{"compound": "reaction Ru(Me-amd)2(CO)2* → Ru(Me-amd)2(CO)* + CO* on Al-terminated RuAl(100) precovered with 2.5 CH3 per nm²", "system": "1.61 nm² cell, Me-amd: N,N'-dimethylacetamidinate", "method": "harmonic transition-state theory on r²SCAN+rVV10//rev-vdW-DF2", "remark": "the same calculation in rev-vdW-DF2 missed its lab check on clean surfaces' barriers; the barrier may be far too high, as the path may not begin at the reactant's lowest pose; the saddle has no imaginary mode on a rigid slab; any barrier to entering the layer is left out; DFT didn't follow the whole path; may be too fast, as any rise to the separated fragments isn't counted", "log10 of the reaction probability per collision from the gas (300 °C, if the layer doesn't block it)": 0.0}